First-principles data

According to r2SCAN on r2SCAN+rVV10 geometries, a free-standing Hf0.5Zr0.5O2 slab (parent phase: polar orthorhombic Pca21, orientation: (100), cation layers: 2) (spontaneous polarization along c, Hf/Zr/Hf/Zr plane sequence, top and bottom surfaces each with 2 H2O added per 26 Å²) (remark: the same calculation in r2SCAN+rVV10 missed its lab check; rough, as the bare film leaves this phase) has a binding energy per adsorbed H2O relative to the pristine film (negative for favorable binding) of -1.201 eV. According to r2SCAN on r2SCAN+rVV10 geometries, a free-standing ZrO2 slab (parent phase: polar orthorhombic Pca21, orientation: (001), cation layers: 6) (polar axis along c, 4 H2O adsorbed on each surface and 1 H⁺ transferred from the positive to the negative surface per 27 Å² cell) (remark: not checked against measurements; rough, as the bare film leaves this phase) has an E_ads(H2O) per cell vs. the bare slab (negative = favourable) of -8.536 eV. According to one-shot HSE06 on r2SCAN+rVV10 orbitals and geometries, a free-standing (001) film of 6 cation layers cut from polar orthorhombic (Pca21) HfO2 (polar axis c, with 1 H2O taken up on each face and 1 × (H⁺ taken off on the positive face and H⁺ added on the negative face) per 26 Å² cell) (remark: not checked against measurements; rough, as the bare film leaves this phase) has an E_ads(H2O) per cell vs. the bare slab (negative = favourable) of -2.121 eV.